compound; symmetry; theory; atomic volume [Å3/atom]
orthorhombic LaPd; Pnma, orthorhombic; r²SCAN; 25.5
LaThPbSb; Pmm2; PBEsol; 33.0